DFT results

Compound; Space group; Method; Calculated band gap [eV]
BHF₂; Cmcm, no. 63; HSE06+D3; 8.92